Calculated properties

According to r²SCAN, for the best-conducting or the mean polarisation, Na<sub>11</sub>Hg<sub>2</sub>Cd<sub>2</sub> (P-3m1) has an energy of the lowest plasmon for the best-conducting or the mean polarisation of 7.19 eV.
According to PBEsol, for the best-conducting or the mean polarisation, Ca<sub>2</sub>HgN (P-3m1) (wavelength: 1550, thickness: 10) has an energy of the lowest plasmon for the best-conducting or the mean polarisation of 2.19 eV and a photon energy at which transitions between bands give an ε2 of 1 for the best-conducting or the mean polarisation of 0.48 eV.
At the r²SCAN, for the best-conducting or the mean polarisation level, Ac<sub>2</sub>Mo<sub>3</sub>Si<sub>4</sub> (P2<sub>1</sub>/c) (remark: above a zero of ε1 at 0.52 eV that is too damped to count) shows an energy of the lowest plasmon for the best-conducting or the mean polarisation of 15.18 eV.
At the PBEsol, for the best-conducting or the mean polarisation level, V<sub>3</sub>Si<sub>2</sub> (P4/mbm) (wavelength: 633, thickness: 10) (remark: above a zero of ε1 at 0.90 eV that is too damped to count) shows an energy of the lowest plasmon for the best-conducting or the mean polarisation of 20.58 eV.
According to r²SCAN+rVV10, for the best-conducting or the mean polarisation, Cu<sub>5</sub>SnSb<sub>3</sub> (Imm2) has an energy of the lowest plasmon for the best-conducting or the mean polarisation of 15.28 eV.
According to r²SCAN, for the best-conducting or the mean polarisation, Sc<sub>2</sub>Ni<sub>2</sub>Sn (P4/mbm) (remark: above a zero of ε1 at 2.21 eV that is too damped to count) has an energy of the lowest plasmon for the best-conducting or the mean polarisation of 14.72 eV.
At the r²SCAN, for the best-conducting or the mean polarisation level, BiPtS (P2<sub>1</sub>3) (remark: above a zero of ε1 at 0.33 eV that is too damped to count) shows an energy of the lowest plasmon for the best-conducting or the mean polarisation of 18.99 eV.
According to r²SCAN, for the best-conducting or the mean polarisation, SnNbS<sub>2</sub> (P6<sub>3</sub>/mmc) has an energy of the lowest plasmon for the best-conducting or the mean polarisation of 19.89 eV.
According to PBEsol, for the best-conducting or the mean polarisation, Ti<sub>2</sub>Au<sub>2</sub>Al (I4/mmm) (wavelength: 300, thickness: 10) (remark: above a zero of ε1 at 0.54 eV that is too damped to count) has an energy of the lowest plasmon for the best-conducting or the mean polarisation of 14.43 eV.
At the r²SCAN, for the best-conducting or the mean polarisation level, SrAu<sub>2</sub>Al<sub>2</sub> (I4/mmm) shows an energy of the lowest plasmon for the best-conducting or the mean polarisation of 9.09 eV.
According to r²SCAN, for the best-conducting or the mean polarisation, LuPdGe (P-62m) has an energy of the lowest plasmon for the best-conducting or the mean polarisation of 15.68 eV.
At the PBE, for the best-conducting or the mean polarisation level, Zr3Al2C4 (R-3m) (wavelength: 633, thickness: 10) shows an energy of the lowest plasmon for the best-conducting or the mean polarisation of 19.46 eV.
According to r²SCAN, for the best-conducting or the mean polarisation, LiGaAl (I4mm) has an energy of the lowest plasmon for the best-conducting or the mean polarisation of 13.69 eV.
According to r²SCAN, for the best-conducting or the mean polarisation, MgPdSn (P63mc) (remark: above a zero of ε1 at 2.72 eV that is too damped to count) has an energy of the lowest plasmon for the best-conducting or the mean polarisation of 13.57 eV.
According to r²SCAN, for the best-conducting or the mean polarisation, BaGa<sub>2</sub>Al<sub>2</sub> (I4/mmm) (remark: above a zero of ε1 at 1.16 eV that is too damped to count) has an energy of the lowest plasmon for the best-conducting or the mean polarisation of 12.32 eV.
At the r²SCAN, for the best-conducting or the mean polarisation level, Pd<sub>6</sub>SnTe<sub>2</sub> (I4mm) (remark: above a zero of ε1 at 0.82 eV that is too damped to count) shows an energy of the lowest plasmon for the best-conducting or the mean polarisation of 14.50 eV.
According to r²SCAN, for the best-conducting or the mean polarisation, LiNiSb (P-43m) has an energy of the lowest plasmon for the best-conducting or the mean polarisation of 15.25 eV.
At the r²SCAN, for the best-conducting or the mean polarisation level, Mg<sub>5</sub>Pd (P4/mmm) shows an energy of the lowest plasmon for the best-conducting or the mean polarisation of 10.06 eV.
At the r²SCAN, for the best-conducting or the mean polarisation level, ZrGa<sub>3</sub>SiTe (P4/nmm) shows an energy of the lowest plasmon for the best-conducting or the mean polarisation of 16.52 eV.
At the r²SCAN, for the best-conducting or the mean polarisation level, KPt<sub>4</sub>Ga<sub>4</sub> (I422) shows an energy of the lowest plasmon for the best-conducting or the mean polarisation of 11.71 eV.
At the r²SCAN, for the best-conducting or the mean polarisation level, Mg3Pt3Ge2Sb (Imm2) shows an energy of the lowest plasmon for the best-conducting or the mean polarisation of 16.07 eV.
According to r²SCAN+D4, for the best-conducting or the mean polarisation, HfGeTe (P4/nmm) has an energy of the lowest plasmon for the best-conducting or the mean polarisation of 19.36 eV.
According to PBE, for the best-conducting or the mean polarisation, Y<sub>2</sub>AlSi<sub>2</sub> (Immm) (wavelength: 300, thickness: 10) has an energy of the lowest plasmon for the best-conducting or the mean polarisation of 14.62 eV.
According to r²SCAN, for the best-conducting or the mean polarisation, Mg<sub>3</sub>B<sub>5</sub>C (P-62m) has an energy of the lowest plasmon for the best-conducting or the mean polarisation of 2.35 eV.
According to r²SCAN, for the best-conducting or the mean polarisation, BaMg<sub>2</sub>In<sub>2</sub> (I4/mmm) has an energy of the lowest plasmon for the best-conducting or the mean polarisation of 10.26 eV.
According to PBEsol, for the best-conducting or the mean polarisation, YScP (Pnma) (wavelength: 633, thickness: 10) (remark: above a zero of ε1 at 1.24 eV that is too damped to count) has an energy of the lowest plasmon for the best-conducting or the mean polarisation of 15.68 eV.
At the r²SCAN, for the best-conducting or the mean polarisation level, CuAl2 (Pnma) (wavelength: 633, thickness: 10) shows an energy of the lowest plasmon for the best-conducting or the mean polarisation of 17.25 eV.
At the r²SCAN+rVV10, for the best-conducting or the mean polarisation level, ScTaCN (P4/nmm) (wavelength: 633, thickness: 10) shows an energy of the lowest plasmon for the best-conducting or the mean polarisation of 16.50 eV.
At the r²SCAN, for the best-conducting or the mean polarisation level, Hf4CN3 (R-3m) (remark: above a zero of ε1 at 2.89 eV that is too damped to count) shows an energy of the lowest plasmon for the best-conducting or the mean polarisation of 19.30 eV.
According to r²SCAN, for the best-conducting or the mean polarisation, BaIn<sub>6</sub>Ge<sub>2</sub> (P4/mmm) has an energy of the lowest plasmon for the best-conducting or the mean polarisation of 11.38 eV.
At the r²SCAN, for the best-conducting or the mean polarisation level, Li<sub>2</sub>NiGa (F-43m) shows an energy of the lowest plasmon for the best-conducting or the mean polarisation of 4.41 eV.
According to r²SCAN, for the best-conducting or the mean polarisation, LuMg<sub>2</sub>Ni (Cmcm) has an energy of the lowest plasmon for the best-conducting or the mean polarisation of 12.48 eV.